{"formula": "hexafluoroacetylacetone (enol) adsorbed on α-cristobalite SiO2(101) with 4.9 single silanols per nm²", "case": "coverage 0.61 per nm², intact", "xc": "RPBE-D3//r2SCAN+rVV10", "remark": "the same calculation in r2SCAN+rVV10 missed its lab check", "adsorption energy E_ads (negative = exothermic) [eV]": -0.47}
{"formula": "splitting of CH3NCH* into CH3* + HCN* on the mixed silicon/titanium-terminated Ti5Si3(0001) surface", "xc": "rev-vdW-DF2", "remark": "not checked against measurements; the program warned about an electronic state", "ΔE of reaction with adsorbates at infinite separation [eV]": -1.77}
{"formula": "(31-43)-twin boundary in WC-prototype MoP", "xc": "r2SCAN", "remark": "not checked against measurements", "specific grain boundary energy [J m-2]": 1.794, "volume expansion per unit grain boundary area [Å]": 0.25}
{"formula": "a-SiN:H with 20 at.% H (Si44N62H26 model)", "case": "reaction Si-N + NH3 → Si-NH2 + H-N of one molecule with one Si-N bond, at one 1.78 Å bond picked for a low transition state, with the attacked Si bonded to 1 H and 3 N, and the leaving N to 3 Si at angles of 107° and 120° to the bond, before the molecule comes", "xc": "r2SCAN+rVV10", "remark": "the glass is a bond-switching model", "atoms-in-molecules (AIM) charge on the Si undergoing attack [e]": 2.97, "Bader charge on the leaving N atom [e]": -2.31}
{"formula": "Si2N2O", "sg": "Cmc21", "case": "C on N's site next to a vacancy of O, charge 0, spin 1/2, about C1 symmetry, nucleus: Si with 2 N at 1.76 to 1.77 Å and 1 C at 1.84 Å, 1.84 Å from the atom with the most spin", "xc": "HSE06", "Voronoi spin population of the atom [electrons]": 0.011, "integrated s spin density inside the atomic PAW sphere [electrons]": -0.004, "p-projected spin magnetization within the atom's PAW sphere [electrons]": -0.012, "Nd↑ − Nd↓ in the atom's PAW sphere [electrons]": 0.012}
{"formula": "Si-for-Al substitution at the (10-10) 180° domain wall of wurtzite-structure AlN", "case": "the zigzag inversion boundary IDB*, charge +1, one defect per 185 Å² of wall", "xc": "PBEsol on r2SCAN+rVV10 geometries", "remark": "not checked against measurements; uncorrected for its images' field, which can attract the wall", "energy of attraction between the defect and the domain wall (negative if they repel) [eV]": 0.093, "absolute difference in defect energy between the two domains [eV]": 0.000}
{"formula": "diamond-cubic Ge", "sg": "Fd-3m", "case": "interstitial Mn, net spin 5 μB at charge +2 and 4 μB at charge +1", "xc": "HSE06", "(+2/+1) defect level above the top of the valence band [eV]": 0.47, "(+2/+1) defect level below the bottom of the conduction band [eV]": 0.32}
{"formula": "amorphous phase of InGaZnO4 (270 K/ps quench)", "case": "Ga atom (bonded to 5 O; 3.68 Å from the defect) at an O vacancy holding two H (charge 0; as two H on metals; the missing O was bonded to 3 Zn; nearest metals Zn at 1.6 Å, Zn at 2.1 Å, Zn at 2.3 Å, Zn at 3.1 Å and In at 3.7 Å)", "xc": "r2SCAN", "remark": "such values missed their lab check; a learned potential made the glass", "NQCC C_Q for Ga-71 [MHz]": 24.9, "electric field gradient asymmetry parameter": 0.84}